DFT results

Li3MnZn4 (P4/mmm, tetragonal) was studied in TPSS, where its total magnetic moment per atom equals 0.35 μB per atom.